Computed values

When a neutral tellurium-site vacancy (V_Te) (site 2 of 3) in a sheet of Mo2SeTe3 (supercell size: 36 atoms, reference: pure elements) is calculated with PBEsol (remark: doubtful), the formation enthalpy is 1.65 eV.

We ran rVV10 on a neutral sulfur-site vacancy (V_S) (site 2 of 3) in S6Se4Sn5 in P-3m1, #164 (supercell size: 45 atoms, reference: pure elements) and found that its formation enthalpy is 1.23 eV.

When a neutral nitrogen-site vacancy (V_N) (next to 3 In and 3 Sc) in AlIn2N4Sc in R-3m, #166 (supercell size: 32 atoms, reference: pure elements) is calculated with HSE06 (remark: doubtful: it includes the strain energy of another functional's geometry), the formation enthalpy is 3.29 eV.

When a neutral arsenic-site vacancy (V_As) in AsBa2SbZn in P21/m, #11 (supercell size: 30 atoms, reference: pure elements) is calculated with r2SCAN+SOC (remark: doubtful: it includes the strain energy of another functional's geometry), the formation enthalpy is 2.75 eV.

We ran PBEsol on a neutral silver-on-rhodium antisite (Ag_Rh) (site 2 of 3) in AgRh4Sn3Sr2 in P-4m2, #115 (supercell size: 30 atoms, reference: pure elements) and found that its formation enthalpy is 0.94 eV.

We ran r2SCAN on a neutral Mg-on-Sr antisite (8-fold site) in Sr4Mg3Al in P4/mmm (32-atom cell, from the pure elements) and found that its formation enthalpy is 0.42 eV.

We ran HSE06 on a neutral gallium-on-magnesium antisite (Ga_Mg) in AgGa8Mg2 in P4/mmm, #123 (supercell size: 33 atoms, reference: pure elements) (remark: doubtful: it includes the strain energy of another functional's geometry) and found that its formation enthalpy is 0.60 eV.

When a neutral strontium-on-barium antisite (Sr_Ba) in Ba2O8SrV2 in R-3m, #166 (supercell size: 26 atoms, reference: pure elements) is calculated with HSE06 (remark: doubtful: it includes the strain energy of another functional's geometry), the formation enthalpy is 0.21 eV.

We ran MACE-MPA-0 (machine-learned potential) on a neutral manganese-site vacancy (V_Mn) (next to 7 Ni and 5 Pd) in FeMn2Ni6Pd3 in Amm2, #38 (supercell size: 24 atoms, reference: pure elements) and found that its formation enthalpy is 1.83 eV.

We ran SG4 on neutral nitrogen at an interstitial site (N_i) in MgZn2-type BaNa2 (36-atom supercell, Ba-rich conditions) (remark: doubtful: it includes the strain energy of another functional's geometry) and found that its formation enthalpy is -0.18 eV.

When a neutral hafnium-on-zirconium antisite (Hf_Zr) in AlHf2Zr in P4/mmm, #123 (supercell size: 32 atoms, reference: pure elements) is calculated with vdW-DF-cx (remark: doubtful: it includes the strain energy of another functional's geometry), the formation enthalpy is 0.07 eV.

We ran LDA on a neutral iridium-site vacancy (v_Ir) in IrRu5V2 in Amm2, #38 (supercell size: 32 atoms, reference: pure elements) (remark: doubtful: it includes the strain energy of another functional's geometry) and found that its formation enthalpy is 3.56 eV.

When a neutral Au vacancy (12-fold site) in Au5AgGa in P4/mmm (28-atom cell, from the pure elements) is calculated with HSE06 (remark: doubtful: it includes the strain energy of another functional's geometry), the formation enthalpy is 0.74 eV.

When a neutral oxygen-site vacancy (V_O) (next to 3 Si) in O8Si3Zr in Cmmm, #65 (supercell size: 24 atoms, reference: pure elements) is calculated with PBEsol, the formation enthalpy is 6.13 eV.

We ran optPBE-vdW on a neutral H interstitial in BeCd3S2Te2 in R3m (32-atom cell, from the pure elements) (remark: doubtful: it includes the strain energy of another functional's geometry) and found that its formation enthalpy is 1.78 eV.

When a neutral cobalt-site vacancy (V_Co) in Co2Np in Fd-3m, #227 (24-atom supercell, Np-rich conditions) is calculated with r2SCAN (remark: doubtful: it includes the strain energy of another functional's geometry), the formation enthalpy is 1.58 eV.

When a neutral N vacancy (next to 2 Ti and 4 Zr) in Zr2TiN2 in C2/m (30-atom cell, from the pure elements) is calculated with r2SCAN, the formation enthalpy is 4.30 eV.

We ran PBEsol on a neutral silver-site vacancy (V_Ag) (site 6 of 7) in Ag14GaSn in Amm2, #38 (supercell size: 32 atoms, reference: pure elements) and found that its formation enthalpy is 0.50 eV.

When a neutral native oxygen interstitial (O_i) in O6SbScZn2 in R3, #146 (supercell size: 40 atoms, reference: pure elements) is calculated with PBEsol, the formation enthalpy is 1.73 eV.

We ran r2SCAN+D4+SOC on a neutral selenium-site vacancy (V_Se) (6-fold site) in Cu3KSe2 in C2/m, #12 (supercell size: 36 atoms, reference: pure elements) (remark: doubtful: it includes the strain energy of another functional's geometry) and found that its formation enthalpy is 2.50 eV.

When a neutral native zirconium interstitial (Zr_i) in AlC3Zr4 in P63/mmc, #194 (supercell size: 48 atoms, reference: pure elements) is calculated with r2SCAN (remark: doubtful), the formation enthalpy is 0.28 eV.

When a neutral niobium-on-iron antisite (Nb_Fe) in Fe2Nb2Y in I4/mmm, #139 (supercell size: 25 atoms, reference: pure elements) is calculated with r2SCAN, the formation enthalpy is 1.31 eV.

When a neutral Pt-on-Mo antisite in MoPt2Ag in P4/mmm (32-atom cell, from the pure elements) is calculated with HSE06 (remark: doubtful: it includes the strain energy of another functional's geometry), the formation enthalpy is 0.47 eV.

We ran PBEsol on a neutral calcium-site vacancy (V_Ca) in CaSiF6 (calcium hexafluorosilicate) in Fm-3m, #225 (supercell size: 32 atoms, reference: pure elements) and found that its formation enthalpy is 14.21 eV.